We ran scalar-relativistic r2SCAN on an isolated pair of neutral Na and Si atoms (lowest electronic state found, the interaction energy over the bare nuclei's repulsion) (remark: not checked against measurements) and found that its screening function at r = 0.1 Å is 0.516, its screening function at r = 0.125 Å is 0.453, its screening function at r = 0.15 Å is 0.402, its screening function at r = 0.2 Å is 0.319, its screening function at r = 0.25 Å is 0.252 and its screening function at r = 0.3 Å is 0.200.
When the initial uptake of bis(ethylcyclopentadienyl)ruthenium after the inhibitor chlorotrimethylsilane (100 Pa; a layer with a one-molecule gap in each cell wherever it stays) on pristine Ru(0001) compared with an amorphous Si3N4 surface carrying 4.3 NH2 and 4.3 NH groups per nm² (at 10 Pa precursor) is calculated with transition-state theory on optB88-vdW//r2SCAN+rVV10 (no better than guessing on published processes) (remark: r2SCAN+rVV10 missed its lab check on sticking probabilities; first steps on ideal surfaces, not a film's selectivity; one patch of a glass that a learned potential made; the slab has a lower form; this approach missed its lab check on selectivity; uptake on Ru(0001) may be too high; uptake on Si3N4 is rough), the log10 of the relative uptake rate on Ru(0001) versus Si3N4 at 150 °C is 20.4 and the log10 of the relative uptake rate on Ru(0001) versus Si3N4 at 250 °C is 17.5.
When V_O containing one H in amorphous In_1Ga_4Zn_1O_x (site average) is calculated with DFT-r2SCAN (remark: a learned potential made the glass; not checked against measurements), the reaction energy per H atom for vacancy filling by H2 gas (negative if favourable), vacancy charge 0 empty and +1 filled, EF at the conduction band minimum is -0.40 eV and the reaction energy per H atom for vacancy filling by H2 gas (negative if favourable), vacancy charge +2 empty and +1 filled, EF at the conduction band minimum is -0.67 eV.
We ran r2SCAN + Boltzmann transport with a constant mean free path on orthorhombic LaRh (space group Cmcm) (r2SCAN-optimized geometry with lattice parameters a < c < b) (remark: this method missed its lab check; the bands' parts of the mean Hall coefficient nearly cancel, so unequal scattering could change even its sign) and found that its nH(295 K) from the magnitude of the mean Hall coefficient is 1.25 ×10²² cm⁻³ and its μH/λ at 295 K (mean free path λ in nm) is 1.75 cm²/Vs.
We ran DD-r2SCAN on a vacant oxygen site paired with arsenic substituting for silicon in quartz (silicon dioxide) (space group P3_221) (N↑ − N↓ equivalent to 1 μB at q = 0 and 0 μB at q = -1) (remark: such barriers missed their lab check, and real ones can be far lower) and found that its classical thermal barrier for electron capture from the 1D configuration-coordinate model, starting charge state 0 is 0.51 eV and its Marcus barrier for electron capture in charge state 0 is 0.31 eV.
When an O atom (bonded to 3 In and 1 Ga; 3.33 Å from the defect) at an O vacancy (charge 0; the missing O was bonded to 1 In and 2 Ga; nearest metals Ga at 1.7 Å, In at 2.0 Å, Ga at 2.1 Å, Ga at 3.0 Å and Zn at 3.3 Å) in InGaZnO4 quenched into the amorphous state at 270 K ps⁻¹ is calculated with LAK on r2SCAN geometries (remark: such values missed their lab check; a learned potential made the glass), the C_Q (e²qQ/h) of ¹⁷O is 2.61 MHz.
We ran vdW-DF2 on NMe3 adsorbed on TiN(111), with a full layer of O in the places of the next N (molecular adsorption, coverage 1.08 nm⁻²) (remark: an idealized termination; a bond of the surface opens) and found that its closest bonding distance of adsorbate N to surface Ti is 2.17 Å.
We ran r2SCAN on r2SCAN+rVV10 geometries on a Cl atom (bonded to Zr; one of 2 alike) of gaseous dichlorobis(cyclopentadienyl)zirconium (ZrCp2Cl2) (isolated gas-phase molecule) and found that its initial-state Bader charge of Cl (no core hole) is -0.66 e and its Bader charge on Cl in the core-hole state, including the charge of the hole is 0.05 e.
When WO2I2(a) → WO2I(a) + I(a) on the Si-terminated (112) face of the tetragonal polymorph of WSi2 is calculated with optB88-vdW//rev-vdW-DF2 (remark: this method puts whole depositions too far uphill; the surface itself rearranges), the ΔrE for separately adsorbed species is -0.86 eV.
When indium- and tantalum-doped TiO2 anatase (2 In and 2 Ta in place of titanium in 8 formula units) (minimum-energy configuration among those examined, no residual stress, sp. gr. P-1) is calculated with r2SCAN+rVV10 (remark: not checked against measurements), the mean distance between titanium and its coordinating neighbours is 1.957 Å, the effective CN of Ti atoms is 5.8, the mean distance between indium and its coordinating neighbours is 2.118 Å, the effective CN of In atoms is 5.9, the mean distance between tantalum and its coordinating neighbours is 1.968 Å and the effective CN of Ta atoms is 5.7.
We ran ωB97X-D3(BJ) on the transition state of the gas-phase addition MoO2Cl2 + SiH2Cl2 → MoO(SiH2ClO)Cl3 (singlet path) and found that its interatomic distance R(Si-Cl) of the cleaving bond is 2.36 Å, its Mayer bond order for the Si-Cl bond being cleaved is 0.58, its r(Mo–Cl) for the bond being formed is 2.48 Å, its Mayer bond order (MBO) of the Mo–Cl bond being formed is 0.66, its r(Si–O) for the bond being formed is 1.83 Å and its Mayer bond order (MBO) of the Si–O bond being formed is 0.66.
We ran PBE0-D3(BJ)//ωB97X-D3(BJ) on the gas-phase dissociation Co(MeCp)(CO) → Co(CO) + MeCp (remark: not checked against measurements) and found that its bond dissociation energy at 0 K is 3.76 eV.
When the N_O defect in a-In-Ga-Zn-O with a cation ratio of In:Ga:Zn = 1:3:2 (site: O, original first shell: 3 Ga at 1.86/1.87/2.19 Å + 1 In at 2.30 Å) is calculated with DFT-HSE06 (remark: a learned potential made the glass; not checked against measurements, and a related check on crystals missed; a single hole may be bound too weakly; one site in one model; includes a lasting rearrangement of the glass), the (+/0) defect level below the bottom of the conduction band is 0.67 eV and the (+/0) defect level above the top of the valence band is 2.10 eV.
We ran r2SCAN+rVV10 on epitaxial Pt strained to the in-plane lattice of Mg(0001) (remark: this method missed its lab check on wetting) and found that its energy change per atom on transferring metal from its unstrained bulk to monolayer 1 (negative when it wets) is 0.11 eV, its energy change per atom on transferring metal from its unstrained bulk to monolayer 2 is 1.03 eV, its energy change per atom on transferring metal from its unstrained bulk to monolayer 3 is 0.14 eV, its Δγ = (EML/sub − E_sub − N E_bulk)/A is 0.20 J/m², its adsorption energy per atom of the first monolayer, free-atom reference (positive = exothermic) is 6.00 eV and its energy per atom to bury the first monolayer beneath the top substrate layer is -1.10 eV.
When a Ga atom (bonded to 5 O; to 4 O without the defect; 3.51 Å from the defect) at an O vacancy holding one H (charge -1; as H on metal; the missing O was bonded to 2 In and 2 Ga; nearest metals Ga at 1.9 Å, Ga at 2.4 Å, In at 2.5 Å, In at 2.6 Å and In at 2.7 Å) in amorphous In-Ga-O with In:Ga = 1:2 is calculated with LAK on r2SCAN geometries (remark: such values missed their lab check; a learned potential made the glass; metals trap two of the electrons, and in HSE06 such forms are almost never as stable as charge +1), the ⁷¹Ga QCC (C_Q) is -16.7 MHz.
When C on Sn's site in alpha-SnO (space group P4/nmm) is calculated with DFT-HSE06, the r_min(C–O), charge state q = 0 is 1.31 Å and the off-centre displacement of the C atom at charge 0 is 1.00 Å.
We ran HISS on interstitial H near the interface of SiO2 on the polar faces of 4H-SiC (4.1 Å into the amorphous SiO2 from interface 2, the C face, (000-1), of 4H-SiC against SiO2, bonded to 1 O at charge +1, bonded to 1 Si at charge -1) (remark: one site in one model; the same calculation in HSE06 missed its lab check) and found that its (+1/-1) charge transition level above the VBM of 4H-SiC is 3.35 eV.
We ran rev-vdW-DF2 on *AlHI2 → *AlHI + *I on the Al/Sc-terminated Al3Sc(111) facet (remark: this method missed its lab check) and found that its intrinsic activation energy of the surface step, from the adsorbed reactant is 0.12 eV and its apparent activation barrier, referenced to the gas-phase reactant is -2.11 eV.
When cleavage of the SiCl3SiCl2SiCl2–Cl bond in gas-phase Si3Cl8 (parent molecule: octachlorotrisilane) is calculated with PBE0-D3(BJ)//ωB97X-D3(BJ) (remark: not checked against measurements), the bond dissociation energy at 0 K is 4.44 eV.
We ran ωB97X-D3(BJ) on gaseous BMeI2⁺ (doublet, rearranged, cation of: diiodo(methyl)borane) and found that its zero point energy (ZPE) is 1.116 eV, its smallest harmonic wavenumber is 65 cm⁻¹ and its largest harmonic wavenumber is 3169 cm⁻¹.
When the gas-phase dissociation RuMeCl3 → RuCl3 + CH3 is calculated with PBE0-D3(BJ)//ωB97X-D3(BJ) (remark: not checked against measurements; a ground state's spin is unsure), the bond dissociation energy at 0 K is 1.99 eV.
When dissociative electron attachment to gas-phase GaClI yielding Cl⁻ and GaI is calculated with r2SCAN-D4//ωB97X-D3(BJ) (remark: not checked against measurements), the 0 K thermochemical threshold energy is -1.16 eV.
When the OH⁻ + PtO(OH) fragmentation channel in DEA to gaseous PtO(OH)2 is calculated with r2SCAN-D4//ωB97X-D3(BJ) (remark: not checked against measurements), the 0 K thermochemical threshold energy is 0.71 eV.
When the etch step (*Si)SiF3 → *SiF + SiF2(g) (SiF2 leaving; once the site has reacted with 2 HF) on Si(111) with one H on each top Si atom (surface area of 1.15 nm² per cell) is calculated with transition-state theory on RPBE//r2SCAN+rVV10 (remark: r2SCAN+rVV10 missed its lab check on barriers), the lg(k/s⁻¹) for passage over the barrier at 25 °C is -21.8, the lg(k/s⁻¹) for passage over the barrier at 250 °C is -6.6 and the lg(k/s⁻¹) for passage over the barrier at 600 °C is 1.5.
We ran rev-vdW-DF2 on adsorbed CH3N(CH)CH3 on Co(0001) (remark: this method missed its lab check) and found that its energy of formation from CH4(g), NH3(g) and H2(g) is 2.52 eV.
When wurtzite Al0.67Sc0.33N with Y on 8.33% of the cation sites (stress-free, one quasi-random Al28Sc16Y4N48 cell, lowest unconstrained path found for polarization reversal in 48 formula units) is calculated with DFT-r2SCAN (remark: not checked against measurements), the ΔEsw (switching barrier) is 62.3 meV per formula unit.
We ran transition-state theory on optB88-vdW//r2SCAN+rVV10 on tetrakis(dimethylamido)hafnium adsorbed on a full inhibitor layer of aniline (bound by aniline + OH* → C6H6N* + H2O; 2.7 per nm²) on a-TiO2 (4.1 OH/nm²) (1.46 nm² slab cell, gas phase at 10 Pa) (remark: not checked against measurements; one patch of a glass that a learned potential made; with estimated vibrations) and found that its log10 θeq of the intact molecule at 250 °C, neglecting reactions is 0.0.
We ran r2SCAN+rVV10 on wurtzite Al0.83Sc0.17N with Y on 16.7% of the cation sites (stress-free, one quasi-random Al32Sc8Y8N48 cell) (remark: this method missed its lab check) and found that its εxx^∞ (x ⊥ c) is 5.09 and its ε∞,∥ is 5.23.
We ran DFT-r2SCAN on S on O's site next to a vacancy of O in monoclinic HfO2 (space group P21/c) (charge +2, on the O site with 3 Hf at 2.04 to 2.14 Å) and found that its net Bader charge of one oxygen atom located 4.0 Å from the centre of the defect is -1.31 e, its net Bader charge of one oxygen atom located 4.1 Å from the centre of the defect is -1.33 e and its net Bader charge of one oxygen atom located 5.5 Å from the centre of the defect is -1.33 e.
When the gas-phase reaction S(OMe)2 → SH(OMe) + HCHO is calculated with r2SCAN-D4//PBE0-D3(BJ) (remark: not checked against measurements), the heat of reaction at 298 K (ΔH, negative if exothermic) is 49.1 kJ/mol.
When the reaction CH4* → CH3* + H* on Al-terminated γ-TiAl(110) is calculated with harmonic transition-state theory on optB88-vdW//rev-vdW-DF2 (remark: the same calculation in rev-vdW-DF2 missed its lab check on barriers; a lower minimum than the products' lies just after the saddle), the log10 of the reverse rate constant in s⁻¹ at 300 °C, per site at unit coverages is 0.0.
We ran PBE0-D3(BJ) on r2SCAN+rVV10 geometries on one CO2 molecule in organosilicate glass (SiCOH) with one methyl group to each Si (modelled as Si22C22O33H66) (at one cell's bottleneck, centred 1.48 Å from the nearest atom of the undisturbed glass, closest contact O to H 2.48 Å) (remark: not checked against measurements; the glass is a bond-switching model) and found that its activation energy for permeation, from the gas phase to the top of the easiest path through the glass is 0.16 eV and its diffusion barrier (highest point on the lowest-barrier path through the glass, relative to the lowest-energy site) is 0.47 eV.